| compound | space group | case | functional | remark | formation energy per atom [eV atom⁻¹] | lab value |
|---|---|---|---|---|---|---|
| E-phase NiTiSi | - | - | MACE-MPA-0 (machine-learned potential) | - | -0.8 | - |
| HfGa2BaO6 | I-42m | - | SevenNet-0 (machine-learned potential) | - | -2.4 | - |
| ZrMoS4 | P-6m2 | - | GGA-PBE | doubtful: it includes the strain energy of another functional's geometry | -1.1 | - |
| FeVB8 | P2/m | - | MACE-MPA-0 (machine-learned potential) | - | -0.3 | - |
| In5Hg | P-6m2 | - | DFT-LDA | doubtful: it includes the strain energy of another functional's geometry | 0.0 | - |
| Ge3SiC2 | P3m1 | - | r2SCAN+rVV10 | - | 0.4 | - |
| SnCd2O4 | Fd-3m | - | GGA-PBE | - | -1.2 | - |
| In4NP2As | R3m | - | GGA-PBEsol | - | 0.0 | - |
| Sn2S3Se | P3m1 | - | DFT-LDA | doubtful: it includes the strain energy of another functional's geometry | -0.4 | - |
| GaInTe2 | P-6m2 | - | PBE+D3 | doubtful: it includes the strain energy of another functional's geometry | -0.3 | - |
| 2H-SiGe | - | - | r2SCAN+rVV10 | - | 0.0 | - |
| Mo2SSe2Te | Cm | - | PET-OMAD-S+D3(BJ) (machine-learned potential) | - | -0.7 | - |
| NbHfY2 | Pmm2 | - | DFT-LDA | doubtful: it includes the strain energy of another functional's geometry | 0.3 | - |
| Pb7S4Se3 | R-3m | R-3m ordering, 29% unlike pairs | PET-OMat-S (machine-learned potential) | - | -0.6 | - |
| Li2CsCl3 | Cmcm | - | PET-MAD-S 1.6 (machine-learned potential) | - | -2.1 | - |
| Ag2CoRu | Fm-3m | - | GGA-PBE | - | 0.7 | - |
| baddeleyite (ZrO2) | - | - | r2SCAN meta-GGA | doubtful: it includes the strain energy of another functional's geometry | -3.7 | formation enthalpy = -1097.5 kJ/mol (baddeleyite, 298.15 K) |
| Si4C3Ge | P3m1 | - | SevenNet-0 (machine-learned potential) | doubtful: it includes the strain energy of another functional's geometry | 0.0 | - |
| NbHfCN | P4/mmm | - | GGA-PBEsol | - | -1.3 | - |
| Al10RuTi5 | P4mm | - | PET-OMat-S (machine-learned potential) | - | -0.4 | - |
| InCuSnBi | P3m1 | - | LAK | doubtful: it includes the strain energy of another functional's geometry | 0.2 | - |
| SnGe7 | Amm2 | - | r2SCAN meta-GGA | - | 0.0 | - |
| Al2Zr2HfN5 | R-3m | - | rSCAN | doubtful: it includes the strain energy of another functional's geometry | -1.6 | - |
| TiZrPb2O6 | Amm2 | - | revTPSS | doubtful: it includes the strain energy of another functional's geometry | -2.4 | - |